Calculated properties

CaScTaIr₂, (100)-cut slab, t ≈ 9 Å, outermost Ir atoms replaced with Cu by r2SCAN meta-GGA => theoretical band gap 0.00 eV
cinnabar-type HgSe (P3221), Ni substituting for Hg, 1 in 12 by DFT-LDA (remark: doubtful: it includes the strain energy of another functional's geometry) => substitution energy 0.91 eV
Ba2PbB6O12 (R-3) by HISS => theoretical widest band gap in the vicinity of the Fermi level 5.869 eV, theoretical electronic gap between occupied and empty levels 5.869 eV
KTaN2 (I-42d) by r2SCAN+rVV10 => conduction-band effective mass 0.62 mₑ
RbScTe₂ (P6₃/mmc, no. 194), V_Sc⁰, supercell of 32 atoms by GGA-PBEsol (remark: doubtful) => cell spin magnetic moment 1.043 μ_B
GdCo₂B₂C (I4/mmm, no. 139) by GGA-PBEsol => magnetic moment per atom 1.13 μ_B/atom
ZrVCu₂Ga₄ (P4mm, no. 99) by DFT-LDA => average DOS within approximately ±0.4 eV of the Fermi level 0.581 states/eV per atom
scheelite-type SrMoO₄ (I4₁/a, no. 88), Sn_Mo, 1/4 substitution by HLE17 => cell spin magnetic moment 1.998 μ_B, maximum site-projected spin moment 0.758 μ_B
Sr₂AuN (P2₁/m, no. 11) by r2SCAN meta-GGA => lowest optical phonon frequency at Γ (imaginary shown as negative) 31.79 cm^-1
(101)-oriented tetragonal Ag₂CdI₄ surface (I-42m, no. 121), film thickness 5.7 Å by r2SCAN+SOC (remark: doubtful: it includes the strain energy of another functional's geometry) => E_surf 0.10 J m⁻²
(100)-oriented HfTi₂Ga₂ surface (P4/mbm, no. 127), film thickness 10.8 Å by HISS => average DOS within approximately ±0.2 eV of the Fermi level 0.723 states/eV per atom
(11-20)-oriented ordered Mg₀.₂₅Cd₀.₇₅S₀.₂₅Te₀.₇₅ surface (P3m1, no. 156), film thickness 4.5 Å by DFT-LDA => E_vac − E_VBM 5.86 eV
(110)-oriented RuB surface (I4₁md, no. 109), film thickness 5.0 Å by HSE06 hybrid DFT => work function Φ 4.69 eV
CeRuSn (C2/m, no. 12) by DFT-LDA (remark: doubtful: the average over energy may be far from the value at the Fermi level itself, and can even change the other way) => average DOS within approximately ±0.2 eV of the Fermi level 1.273 states/eV per atom
(100)-oriented β-PtO₂ surface, film thickness 13.4 Å by DFT-LDA (remark: doubtful: it includes the strain energy of another functional's geometry) => E_surf 2.06 J m⁻²
BaIr₂GaSn (P4/nmm, no. 129) by r2SCAN meta-GGA => cell parameter a 4.478 Å, unit-cell parameter c 10.84 Å
(100)-oriented Pr₂O₂Te surface (I4/mmm, no. 139), film thickness 4.0 Å by GGA-PBEsol => mean nearest-neighbor separation 2.376 Å, film thickness measured between the outermost atomic centers 3.697 Å, closest atom–atom distance 2.180 Å
Pd₂GeO₆, F_O (next to 2 Ge and 1 Pd) in a sheet, 1/30 substitution by HSE06 hybrid DFT => E_vac − E_VBM 8.31 eV
Pt₂NiCuAl₆ (Cm, no. 8), Mn_Pt (next to 8 Al, 2 Cu and 1 Pt), 1/6 substitution by HISS => average DOS within approximately ±0.4 eV of the Fermi level 0.192 states/eV per atom
MgYAu2 (P4/mmm), (110) surface, 4.8 Å film by MS0 (remark: doubtful) => average DOS within approximately ±0.2 eV of the Fermi level 0.747 states/eV per atom
(110)-oriented WP₂ surface (C2/m, no. 12), film thickness 8.7 Å by r2SCAN meta-GGA => average DOS within approximately ±0.2 eV of the Fermi level 0.448 states/eV per atom
(100)-oriented HfNiGe₂ surface (Pmn2₁, no. 31), film thickness 7.8 Å by GGA-PBEsol => average DOS within approximately ±0.2 eV of the Fermi level 0.569 states/eV per atom
(11-20)-oriented Pt₃CuAl₆ surface (P3m1, no. 156), film thickness 4.2 Å by HSE06 hybrid DFT => work function Φ 4.71 eV
Sc5SbTe5 (P-1), neutral Te vacancy (site 3 of 3), 33-atom cell by DFT-LDA => average DOS within approximately ±0.4 eV of the Fermi level 0.543 states/eV per atom